{"compound": "C7H8AgN3O4", "space_group": "No. 2", "method": "r2SCAN+rVV10", "effective electron mass at 18° to the [1−10] direction [mₑ]": 3.8, "effective electron mass at 7° to the [111] direction [mₑ]": 5.1, "effective electron mass at 14° to the [10−1] direction [mₑ]": 6.1}
{"compound": "Tl2SrPuSe4", "space_group": "No. 10", "method": "r2SCAN+rVV10", "effective electron mass at 2° to the [10−1] direction [mₑ]": 6.2, "electron m* (∥ b) [mₑ]": 38, "effective electron mass at 5° to the [101] direction [mₑ]": 39}
{"compound": "Tl2PbMnCl6", "space_group": "No. 2", "method": "r2SCAN+U+rVV10", "effective electron mass at 27° to the [10−1] direction [mₑ]": 0.68, "electron effective mass in a direction tilted 11 degrees from the perpendicular to the ab plane [mₑ]": 0.83, "electron effective mass at 6° from the b axis [mₑ]": 1.6}
{"compound": "Ho4GaSbS9", "space_group": "No. 41", "method": "r2SCAN", "electron m* (∥ b) [mₑ]": 2.0, "electron mass parallel to the c-axis [mₑ]": 2.8, "me* along a [mₑ]": 9.1}
{"compound": "K2AgPSe4", "space_group": "Fddd", "method": "r2SCAN+rVV10", "electron m* (∥ b) [mₑ]": 0.49, "electron mass parallel to the c-axis [mₑ]": 0.49, "me* along a [mₑ]": 0.79}
{"compound": "BaSr2H6", "space_group": "No. 71", "method": "r2SCAN", "electron mass parallel to the c-axis [mₑ]": 0.50, "me* along a [mₑ]": 0.51, "electron m* (∥ b) [mₑ]": 0.62}
{"compound": "CsTlAgCl3", "space_group": "No. 11", "method": "r2SCAN+rVV10", "electron m* (∥ b) [mₑ]": 0.56, "electron effective mass perpendicular to the ab plane [mₑ]": 1.3, "me* along a [mₑ]": 7.9}
{"compound": "C14H11NO", "space_group": "No. 4", "method": "r2SCAN+rVV10", "electron m* (∥ b) [mₑ]": 1.5, "me* along a [mₑ]": 9.0}
{"compound": "PbHoCuSe3", "space_group": "Pnma", "method": "r2SCAN", "electron m* (∥ b) [mₑ]": 0.46, "electron mass parallel to the c-axis [mₑ]": 0.47, "me* along a [mₑ]": 1.4}
{"compound": "Li2ZnGeO4", "space_group": "No. 7", "method": "r2SCAN", "me* along a [mₑ]": 0.43, "electron m* (∥ b) [mₑ]": 0.43, "electron effective mass perpendicular to the ab plane [mₑ]": 0.46}
{"compound": "CsK2MnCl5", "space_group": "No. 140", "method": "r2SCAN+U+rVV10", "effective mass of electrons in the (001) plane [mₑ]": 34}
{"compound": "AcSAt", "space_group": "No. 166", "method": "r2SCAN+rVV10", "effective mass of electrons in the (001) plane [mₑ]": 0.83, "electron mass parallel to the c-axis [mₑ]": 10}
{"compound": "NbP2S6", "space_group": "No. 1", "method": "r2SCAN+rVV10", "effective electron mass at 12° to the [101] direction [mₑ]": 1.2, "effective electron mass at 20° to the [11−1] direction [mₑ]": 1.8, "effective electron mass at 19° to the [1−1−1] direction [mₑ]": 3.7}
{"compound": "MgNi2O3", "space_group": "P-3m1", "method": "r2SCAN+U", "effective mass of electrons in the (001) plane [mₑ]": 1.8, "electron mass parallel to the c-axis [mₑ]": 2.5}
{"compound": "Ba4Bi2O", "space_group": "No. 107", "method": "r2SCAN+rVV10", "effective mass of electrons in the (001) plane [mₑ]": 0.18, "electron mass parallel to the c-axis [mₑ]": 0.89}
{"compound": "BaLaAs2Se6", "space_group": "P21/c", "method": "r2SCAN+rVV10", "mn* at 3° to the bc-plane normal [mₑ]": 0.32, "electron effective mass in a direction tilted 3 degrees from the c axis [mₑ]": 1.8, "electron m* (∥ b) [mₑ]": 4.8}
{"compound": "Gd6MgSi2S14", "space_group": "No. 143", "method": "r2SCAN", "effective mass of electrons in the (001) plane [mₑ]": 2.0, "electron mass parallel to the c-axis [mₑ]": 1.1}
{"compound": "C7H4N4O3Zn", "space_group": "No. 14", "method": "r2SCAN+rVV10", "electron effective mass perpendicular to the ab plane [mₑ]": 2.7, "me* along a [mₑ]": 4.2, "electron m* (∥ b) [mₑ]": 5.3}
{"compound": "Rb3AuI2", "space_group": "No. 71", "method": "r2SCAN+rVV10", "me* along a [mₑ]": 0.46, "electron m* (∥ b) [mₑ]": 3.3, "electron mass parallel to the c-axis [mₑ]": 7.5}
{"compound": "C12H20Cl2ORuS", "space_group": "P-1", "method": "r2SCAN+rVV10", "electron effective mass in a direction tilted 19 degrees from the a axis [mₑ]": 2.7, "effective electron mass at 12° to the [01−1] direction [mₑ]": 10, "effective electron mass at 10° to the [111] direction [mₑ]": 41}
{"compound": "ZnSnSb2", "space_group": "No. 122", "method": "r2SCAN+rVV10", "effective mass of electrons in the (001) plane [mₑ]": 0.027, "electron mass parallel to the c-axis [mₑ]": 0.029, "measured": "ZnSnSb2 (phase not stated): electron mass = 0.025 m_e (300 K, same value at 77 K), electron mass = 0.025 m_e (300 K)"}
{"compound": "CsCuPaTe3", "space_group": "No. 63", "method": "r2SCAN+rVV10", "me* along a [mₑ]": 3.8, "electron mass parallel to the c-axis [mₑ]": 11, "electron m* (∥ b) [mₑ]": 18}
{"compound": "In3SnBr5", "space_group": "P212121", "method": "r2SCAN+rVV10", "electron m* (∥ b) [mₑ]": 0.67, "electron mass parallel to the c-axis [mₑ]": 0.73, "me* along a [mₑ]": 0.79}
{"compound": "Ag2TeO3", "space_group": "No. 14", "method": "r2SCAN", "effective electron mass at 2° to the [10−1] direction [mₑ]": 0.77, "electron m* (∥ b) [mₑ]": 0.84, "effective electron mass at 20° to the [101] direction [mₑ]": 2.8}
{"compound": "SrTeO3·H2O", "space_group": "No. 14", "method": "r2SCAN+rVV10", "effective electron mass at 12° to the [101] direction [mₑ]": 1.5, "effective electron mass at 16° to the [10−1] direction [mₑ]": 2.0, "electron m* (∥ b) [mₑ]": 3.9}
{"compound": "K2MgH4", "space_group": "I4/mmm", "method": "r2SCAN", "effective mass of electrons in the (001) plane [mₑ]": 0.47, "electron mass parallel to the c-axis [mₑ]": 0.52}
{"compound": "Cs4AuHF2", "space_group": "No. 10", "method": "r2SCAN+rVV10", "electron m* (∥ b) [mₑ]": 0.44, "effective electron mass at 5° to the [101] direction [mₑ]": 0.70, "effective electron mass at 3° to the [10−1] direction [mₑ]": 1.4}
{"compound": "LaAl2B28", "space_group": "No. 1", "method": "r2SCAN", "electron effective mass m* along a direction tilted 20° from the reciprocal axis b* [mₑ]": 0.40, "electron effective mass in a direction tilted 11 degrees from the a axis [mₑ]": 0.73, "electron effective mass in a direction tilted 3 degrees from the perpendicular to the ab plane [mₑ]": 3.8}
{"compound": "BaGa2I4", "space_group": "C2/m", "method": "r2SCAN+rVV10", "electron m* (∥ b) [mₑ]": 0.28, "electron mass parallel to the c-axis [mₑ]": 0.60, "electron effective mass perpendicular to the bc plane [mₑ]": 1.1}
{"compound": "KPaUO6", "space_group": "No. 74", "method": "r2SCAN", "electron m* (∥ b) [mₑ]": 9.6}
{"compound": "PbCo(SeO4)2", "space_group": "No. 12", "method": "r2SCAN+U", "electron m* (∥ b) [mₑ]": 0.45, "electron effective mass in a direction tilted 9 degrees from the c axis [mₑ]": 0.70, "mn* at 9° to the bc-plane normal [mₑ]": 1.0}
{"compound": "RbK(BF4)2", "space_group": "No. 166", "method": "r2SCAN", "effective mass of electrons in the (001) plane [mₑ]": 0.60, "electron mass parallel to the c-axis [mₑ]": 0.59}